Simulation summary

ZnCd2O3 [Imm2]
functional: HSE06
calculated direct band gap: 1.26 eV
calculated band gap including spin-orbit coupling: 1.25 eV

NiSc3Ge2 [Pnma], (010) surface
functional: r2SCAN
remark: on (010), O next to Sc, H to Ni and Sc
DFT-r2SCAN reaction barrier for H2O dissociation from the adsorbed molecular precursor: 0.02 eV
r2SCAN saddle-point energy for H2O dissociation: -1.245 eV
r²SCAN co-adsorption energy of adjacent H2O fragments: -3.80 eV